DFT results

amorphous ZrO2 on amorphous Al2O3, Zr atom (bonded to 4 O at 1.96 to 2.12 Å; 2.0 Å from the defect's centre; 0.7 Å into the amorphous ZrO2 from the interface) at an O vacancy (charge 0; 1.1 Å into the amorphous Al2O3 from the interface) in a stack; PBEsol ΔSCF on HSE06 geometries (remark: atoms' shifts narrowly missed their lab check; one small model of the interface); Zr 3d binding energy shift relative to the average inside the defect-free amorphous ZrO2 -0.73 eV; initial-state Zr 3d CLS vs. the mean line of the defect-free a-ZrO2 interior -0.57 eV; Zr 3d final-state shift, referenced to the mean peak position in the interior of the pristine amorphous ZrO2 -0.16 eV
amorphous Hf0.5Zr0.5O2 on amorphous SiO2, Zr atom (bonded to 5 O at 1.97 to 2.81 Å; 3.9 Å from the defect's centre; 2.3 Å into the amorphous Hf0.5Zr0.5O2 from the interface) at an O vacancy (charge -2; 5.6 Å into the amorphous Hf0.5Zr0.5O2 from the interface) in a stack; HSE06 ΔSCF (remark: atoms' shifts narrowly missed their lab check; one small model of the interface; includes a wider rearrangement of the stack); Zr 3d binding energy shift relative to the average inside the defect-free amorphous Hf0.5Zr0.5O2 -2.26 eV